Calculated properties

| crystal | case | theory | remark | reaction energy (from the separated reactants to the adsorbed products) [eV] |
|---|---|---|---|---|
| Ru (0001), bare | reaction Hf(NO3)4 → HfN4O12* (with its ring open) at a full inhibitor layer of acetic acid (bound by AcOH → C2H3O2* + ½ H2; 7.6 per nm²), A = 1.57 nm² per cell | rev-vdW-DF2//r²SCAN+rVV10 | not checked against measurements; a product has no bond to the surface, and might desorb; includes a rearrangement of the surface; the inhibitors move aside, over an unknown barrier | -2.14 |